1. decomposition of chemisorbed or physisorbed CHCHCHCHCHC to surface-bound CHCCHCHCHC and H on Al/Ru-terminated RuAl(110): RPBE//rev-vdW-DF2 transition-state energy relative to the adsorbed reactant 0.52 eV
2. clean (10-10)-oriented slab of wurtzite ZnO, ligand transfer O* + POCl3 → O-POCl2* + Cl*, which hands Cl to a top Zn atom (originally bonded to 3 O), 1.34 nm² cell: transition-state theory on HSE06-D3(BJ)//r2SCAN+rVV10 (remark: not checked against measurements) log10 k_ads→TS (s⁻¹) at 150 °C, adsorbed state as reactant 9.6, log10 k_ads→TS (s⁻¹) at 250 °C, adsorbed state as reactant 10.1, log10 k_ads→TS (s⁻¹) at 350 °C, adsorbed state as reactant 10.4
3. La-doped, O-deficient tetragonal HfO2 (P42/nmc) with La on 12.5% of cation sites and compensating vacancies on 3.12% of O sites, clamped to the polar phase's (001) plane at +2% biaxial strain, in its own lowest orientation, one quasi-random Hf28La4O62 cell: DFT-PBEsol (remark: not checked against measurements; the tetragonal cell is distorted, and is tetragonal only on average) smallest pseudocubic lattice constant 5.075 Å, intermediate edge length of the pseudocubic cell 5.193 Å, length of the longest pseudocubic cell edge 5.366 Å
4. one excess Pt atom in hydrogenated a-SiN at 20 at.% H, mean over cells' lowest sites: DFT-r2SCAN (remark: not checked against measurements; the glass is a bond-switching model; charge or spin leaves the guest in some cells) ε(2+/0) − E_v 0.45 eV, ε(0/−) − E_v 3.07 eV
5. gas-phase dissociative electron attachment e⁻ + Sn(dmae)2 → Sn(dmae)⁻ (rearranged) + dmae, dmae: 2-dimethylaminoethoxo: PBE0-D3(BJ)//ωB97X-D3(BJ) (remark: not checked against measurements) minimum energy thermochemically required for the reaction at 0 K 3.39 eV
6. GaSb (F-43m) with a substitutional selenium concentration of 1.1×10²¹ cm⁻³ (6.25% of the antimony sublattice), periodic array of neutral dopants, at the undoped r2SCAN+rVV10 lattice, no spin-orbit coupling: TASK on r2SCAN geometries (remark: not checked against measurements) energy shift of the top of the valence band on doping, with the cores of the host atoms lined up -0.161 eV, Bloch spectral weight of the VB edge 94 %, VBM weight on Se 2.3 %, ΔE_C on doping (host-core aligned) -0.391 eV, spectral weight retained by the conduction band edge 86 %, fraction of the conduction band edge state on selenium 3.9 %
7. missing O atom with 2 F atoms added, near the boundary of amorphous HfO2 on amorphous SiO2, 2.0 Å into the amorphous HfO2 from interface 1: HISS (remark: one site in one model; shallow levels aren't counted) preferred charge state for a Fermi level at the valence band top of amorphous HfO2 2 e, equilibrium defect charge in the n-type limit, E_F = E_C of amorphous HfO2 0.00 e
8. CaF2 in Fm-3m, La on Ca's site next to La on Ca's site, in its lowest form at each charge: DD-r2SCAN (remark: the spin is unsure; not checked against measurements) V_rel (q = 0) 24.0 Å³
9. splitting of surface-bound SiHC(CH3)(NCH3)2 into surface-bound SiC(CH3)(NCH3)2 and one hydrogen adatom on the nickel/silicon-terminated (010) face of NiSi (b the shortest axis, c the longest): optB88-vdW//rev-vdW-DF2 (remark: the same calculation in rev-vdW-DF2 missed its lab check; the surface itself rearranges) transition-state energy relative to the adsorbed reactant 0.56 eV
10. oxygen interstitial (O_i) in amorphous InGaZnO4, at a site where it rests at charge 0 as a peroxide ion, with O bonded to Ga at 1.87 Å, Zn at 2.24 Å, and O bonded to Zn at 2.02 Å, Zn at 2.17 Å, In at 2.31 Å, Fermi level at the conduction band minimum, against ½O2: HSE06 (relaxed in HSE06) (remark: a learned potential made the glass; not checked against measurements, and a related check on crystals missed; one site in one model; includes a lasting rearrangement of the glass) formation energy at charge 0 1.05 eV
11. interstitial H at the (101) twin boundary in monoclinic HfO2, charge -1, one solute atom per 0.82 nm²: DFT-HSE06 (remark: not checked against measurements; no finite-size charge correction) most negative segregation energy from an interstitial site in bulk HfO2 (negative if segregation is favoured) -0.43 eV
12. magnesium monoxide, scandium on the magnesium site, charge +1, atom: O with 1 Sc at 2.10 Å and 5 Mg at 2.12 to 2.14 Å, 2.1 Å from the defect: HSE06 ΔSCF on r2SCAN geometries (remark: such values missed their lab check) O 1s core-level shift (CLS) referenced to the ideal bulk crystal 0.71 eV